First-principles data

* Pt3Sn (Cmmm), Al substituting for Sn, under -1.5% of biaxial strain in the (110) plane, 1 in 8: DFT-PBEsol unit-cell parameter a 5.581 Å, unit cell dimension b 5.719 Å, c-axis length 3.946 Å, ⟨d$_{NN}$⟩ (dopant site, 12-fold coordination) 2.765 Å, relative change in volume per atom -0.902 %
* GaAl$_{2}$P$_{3}$(010) (Imm2, No. 44), 11.7 Å thin film: PBE0@PBE calculated band-gap energy 2.63 eV
* In4Al2As3Sb3 (P1), neutral Sb vacancy (next to 4 In), 24-atom cell, from the pure elements: DFT-PBEsol energy of formation 1.63 eV
* orthorhombic PtSi (Pnma), (100) surface, 14.0 Å film: DFT-PBEsol avg. NN distance r$_{NN}$ 2.395 Å, separation of the film's two opposite outermost atomic planes 12.99 Å, minimum atomic pair distance r$_{min}$ 2.341 Å
* Ni$_{3}$GeSi$_{2}$ (Pmmn, No. 59): MACE-MPA-0 (machine-learned potential) isotropic shear modulus μ (Hill approximation) 62.30 GPa, modulus of elasticity (Hill average) 165.8 GPa, ν$_{VRH}$ 0.331, longitudinal wave speed c$_{L}$ in a polycrystal 5.943 km s⁻¹, shear sound speed (polycrystalline) 2.989 km s⁻¹, θ$_{D}$ from the mean sound velocity 434.7 K
* ordered AlIn$_{0.5}$Ga$_{0.5}$NAs (Cmm2, No. 35): RPBE electronic density of states near the Fermi level (within about 0.4 eV) 0.228 states/eV per atom
* Fe$_{3}$NiB$_{2}$ (Fmm2, No. 42): MACE-MPA-0 (machine-learned potential) min. optical phonon freq. at Γ (imag. as negative) 77.19 cm^-1
* lead dibromide (Cmce, No. 64), sheet, thickness 1 layer: LAK ionization potential (IP) 7.37 eV
* SrZrNi4P4 (C2/m), neutral O interstitial, 30-atom cell: PBE+U electronic density of states near the Fermi level (within about 0.4 eV) 0.300 states/eV per atom
* V2TaNbO8 (Pm): SevenNet-l3i5 (machine-learned potential) bulk elastic modulus 163 GPa
* ordered In$_{1.5}$Al$_{0.5}$NP (Cmm2, No. 35): DFT-PBE unit-cell parameter a 7.469 Å, unit cell dimension b 7.691 Å, c-axis length 5.334 Å
* In$_{3}$P$_{2}$As (I$\bar{4}$m2, No. 119), v$_\text{As}$[0], 30-atom supercell, referenced to the pure elements: PET-OMat-S (machine-learned potential) energy of formation 2.08 eV
* HfSnO$_{4}$ (P$\bar{4}$2$_{1}$m, No. 113), Er$_\text{Hf}$, 1 of 4 replaced: PET-OMat-S (machine-learned potential) energy of substitution 2.60 eV
* rock-salt lead(II) selenide (Fm$\bar{3}$m, No. 225): DFT-PBE bulk elastic modulus 46 GPa [experimental value: bulk modulus 54 GPa (cubic, from elastic constants)]
* copper(001) (Fm$\bar{3}$m, No. 225), 10.7 Å thin film: LDA (VWN) (remark: doubtful) electronic density of states near the Fermi level (within about 0.2 eV) 0.330 states/eV per atom
* ordered In$_{0.5}$Ga$_{0.5}$S (Pmn2$_{1}$, No. 31): DFT-PBEsol (remark: without LO-TO splitting) top zone-centre optical mode 357 cm^-1
* Mg$_{3}$CTe (Pm$\bar{3}$m, No. 221), v$_\text{C}$[0], 35-atom supercell, referenced to the pure elements: DFT-PBE (remark: doubtful: it includes the strain energy of another functional's geometry) energy of formation 1.55 eV
* Ba$_{2}$ZrNbO$_{6}$ (P4/mmm, No. 123): DFT-PBE average volume per atom 14.6 Å3/atom
* 2H-tungsten telluride, sheet, thickness 1 layer: revPBE ionization potential (IP) 4.49 eV
* Mg5SSe3Te (Imm2), (100) surface, 8.6 Å film: AM05 (remark: doubtful: it includes the strain energy of another functional's geometry) surface energy σ 0.45 J/m2
* rhombohedral aluminium carbide (R$\bar{3}$m, No. 166): HSEsol calculated band-gap energy 2.15 eV [experimental value: band gap 3.0 eV (approximate value)]
* Janus SnSSe (P3m1), sheet, 3 layers: r2SCAN+rVV10 (remark: doubtful) ionization potential (IP) 6.02 eV
* ordered CuIn$_{0.5}$Al$_{0.5}$O$_{2}$ (P$\bar{1}$, No. 2), Ge$_\text{Al}$, 1 of 4 replaced: DFT-PBE energy of substitution 4.52 eV
* ZrTiN (Pmn21), (100) surface, 6.4 Å film: PET-MAD-S 1.6 (machine-learned potential) surface energy σ 2.46 J/m2
* ordered Ba$_{0.5}$Sr$_{0.5}$Mg, (010) film, roughly 8 angstroms thick, using the ordered phase's crystallographic axes, outermost barium atoms replaced by calcium: DFT-PBE calculated band-gap energy 0.00 eV
* ordered GaAl$_{0.5}$In$_{0.5}$O$_{3}$ (R3, No. 146): DFT-PBEsol average volume per atom 10.1 Å3/atom
* ordered In$_{0.6}$Ga$_{0.2}$Al$_{0.2}$P (R3m, No. 160): GFN1-xTB (tight binding) isotropic shear modulus μ (Hill approximation) 29.13 GPa, modulus of elasticity (Hill average) 76.66 GPa, C$_{11}$ 109.8 GPa, C$_{12}$ 48.26 GPa, C$_{13}$ 45.31 GPa, C$_{33}$ 128.5 GPa
* hexagonal argentous oxide, Hg$_\text{Ag}$, 1 of 18 replaced: DFT (LDA) electronic density of states near the Fermi level (within about 0.4 eV) 0.522 states/eV per atom
* In3NPAs (P3m1), (11-20) surface, 6.0 Å film: PET-OMat-S (machine-learned potential) surface energy σ 0.46 J/m2
* LuInScAlO$_{6}$ (R3, No. 146): MACE-MPA-0 (machine-learned potential) formation energy from the elements -3.04 eV per atom
* TiTa3C3 (R3m), (11-20) surface, 4.6 Å film: DFT (LDA) electronic density of states near the Fermi level (within about 0.2 eV) 0.698 states/eV per atom
* wurtzite indium(III) antimonide(10$\bar{1}$0), 15.9 Å thin film: DFT-PBEsol electron affinity 4.14 eV [experimental value: InSb (F-43m): electron affinity 4.72 eV]